Calculated properties

When Cu2CdSiSe2Te2 (Fmm2) is calculated with DFT-LDA, the minimum optical phonon frequency ω_min at the Γ point (imaginary modes negative) is 42.22 cm-1. We ran GGA-PBEsol on rhombohedral ordered In0.4Al0.6Sb (R3m, no. 160) and found that its volume is 31.2 Å³/atom. When MgLu2SiO6 (I4/m) is calculated with HSE06+BSE, the BSE refractive index at 589 nm is 2.087. When cubic BaCa2Mg (Fm-3m, no. 225) is calculated with HSE, the electronic density of states near the Fermi level (within about 0.2 eV) is 0.594 states/eV per atom, the shear modulus (VRH average) is 9.45 GPa, the isotropic Young's modulus in the Voigt–Reuss–Hill (VRH) scheme is 23.73 GPa, the elastic constant C11 is 23.03 GPa, the elastic constant C12 is 12.74 GPa and the elastic constant C44 is 14.19 GPa. We ran vdW-DF2 on K2MgGeTe4 (I-42m) (on the lattice of K2MgSnTe4) and found that its minimum optical phonon frequency ω_min at the Γ point (imaginary modes negative) is 52.44 cm-1. When Ta3NbCo4Ge4 (P-43m) is calculated with GGA-PBEsol, the calculated smallest valence-to-conduction band gap at the same k-point is 1.515 eV. When orthorhombic Hf2AlSi2 (Immm, no. 71) (-0.8% biaxial strain in the (010) plane) is calculated with SG4, the electronic density of states near the Fermi level (within about 0.2 eV) is 0.396 states/eV per atom, the strain energy Es is 1.862 meV/atom and the half-trace of the in-plane stress tensor (compression negative) is -2.197 GPa. When hexagonal SrMg3Pd2 (P6/mmm, no. 191) is calculated with rev-vdW-DF2, the calculated E_gap is 0.00 eV. We ran r²SCAN on rhombohedral PdSnF6 (R-3, no. 148) (-0.75% biaxial strain in the (0001) plane) and found that its cell length c is 14.64 angstrom, its mass per unit volume is 4.861 g/cc, its mean nearest-neighbor separation is 2.003 angstrom, its shortest Pd–X distance (X in the first shell) is 2.149 angstrom, its d_max from Pd to its first coordination shell is 2.149 angstrom and its perpendicular strain ε⊥ along the (0001) normal is 0.464 %. When unstrained PdSnF6 (LiSbF6 type, R-3) is measured, c = 14.64 Å. When trigonal Cs3FBr2 (P-3m1, no. 164) is calculated with GGA-PBEsol, the conduction-band effective mass is 0.37 m₀. We ran MN12-L on CsPdO6Br (P312) and found that its conduction-band effective mass is 1.72 m₀. When tetragonal MgMnSi (P4/nmm, no. 129) is calculated with r²SCAN+D3(BJ) (remark: not the ground state), the volume is 15.4 Å³/atom. When orthorhombic Ti5Pd (Cmmm, no. 65) (+2% uniaxial strain along [100]) is calculated with MEAM (force field) (remark: without LO-TO splitting), the highest phonon wavenumber at q = 0 (without LO–TO splitting) is 381 cm-1. When cubic MgZrRu4 (F-43m, no. 216) (+3% biaxial strain in the (001) plane) is calculated with r²SCAN, the mass per unit volume is 8.862 g/cc, the mean nearest-neighbor separation is 2.669 angstrom, the shortest Mg–X distance (X in the first shell) is 2.913 angstrom, the d_max from Mg to its first coordination shell is 3.166 angstrom and the perpendicular strain ε⊥ along the (001) normal is -4.265 %. When tetragonal LaAg5F8 (I-4m2, no. 119) is calculated with GGA-PBEsol, the calculated smallest valence-to-conduction band gap at the same k-point is 1.141 eV. When orthorhombic LaZnAl (Imm2, no. 44) is calculated with TM, the electronic density of states near the Fermi level (within about 0.2 eV) is 0.541 states/eV per atom. When tetragonal LiCa2AsO (P4/mmm, no. 123) is calculated with PBEsol+D3, the elastic constant C33 is 124.2 GPa, the elastic constant C44 is 55.98 GPa, the polycrystalline Poisson's ratio ν (Hill average) is 0.177, the polycrystalline longitudinal elastic wave velocity vl is 6.552 km s⁻¹, the vt (polycrystal) is 4.104 km s⁻¹ and the ΘD (elastic) is 520.8 K. When hexagonal Ca2Zn2GeSn (P-6m2, no. 187) is calculated with SCAN+rVV10, the volume is 22.9 Å³/atom. When In2IClBr4 (P1) is calculated with rVV10, the volume is 32.5 Å³/atom. When orthorhombic InAl4NAs4 (Imm2, no. 44) is calculated with GGA-PBEsol, the polycrystalline longitudinal elastic wave velocity vl is 5.505 km s⁻¹, the vt (polycrystal) is 2.992 km s⁻¹ and the ΘD (elastic) is 363.9 K. We ran HSE on orthorhombic Y2WN4 (Fddd, no. 70) (on the lattice of La2WN4) and found that its calculated E_gap is 2.30 eV. We ran r²SCAN on rhombohedral Sr2IrCu (R3m, no. 160) and found that its elastic constant C13 is 8.69 GPa, its elastic constant C33 is 33.51 GPa, its elastic constant C44 is 4.14 GPa and its polycrystalline Poisson's ratio ν (Hill average) is 0.314. We ran PET-OMat-S (machine-learned potential) on Na2ZnSiTe4 (I-4) and found that its B0 is 22 GPa. We ran BLYP on orthorhombic Sn3HfO8 (Cmmm, no. 65) and found that its calculated E_gap is 1.41 eV. We ran GGA-PBEsol on rhombohedral PbMoF6 (R-3, no. 148) and found that its minimum optical phonon frequency ω_min at the Γ point (imaginary modes negative) is 59.39 cm-1. We ran HSE on monoclinic TaAu5 (C2/m, no. 12) and found that its formation energy from the elements is 0.03 eV/atom. When triclinic Ge4RuP4 (P1, no. 1) is calculated with HSE, the calculated E_gap is 1.93 eV. When tetragonal PdB (I4/mmm, no. 139) is calculated with BLYP, the electronic density of states near the Fermi level (within about 0.2 eV) is 0.311 states/eV per atom and the Fermi velocity averaged over the Fermi surface is 4.496 10⁵ m/s. We ran GGA-PBEsol on rhombohedral Hg3ZnSTe3 (R3m, no. 160) (+2.4% biaxial strain in the (11-20) plane, other dimensions held) and found that its minimum optical phonon frequency ω_min at the Γ point (imaginary modes negative) is 16.60 cm-1. When hexagonal YScCTe (P-6m2, no. 187) is calculated with HSE, the volume is 20.1 Å³/atom. When tetragonal ordered RuAl0.5Ga0.5 (P4/mmm, no. 123) is calculated with r²SCAN, the electronic density of states near the Fermi level (within about 0.2 eV) is 0.795 states/eV per atom and the Fermi velocity averaged over the Fermi surface is 4.874 10⁵ m/s. When MnZn2CoSe4 (P-42m) is calculated with r²SCAN (remark: doubtful: the cells may be in different spin or electronic states, so their differences needn't come from the stated change), the formation energy from the elements is -0.60 eV/atom.